First-principles data

PBEsol gives a (0001)-oriented Ga2Ir2Si surface (P-3m1) a workfunction of 4.56 eV.
r²SCAN gives a (0 1 1)-oriented GaZn2Nb surface (Cmcm) a workfunction of 4.18 eV.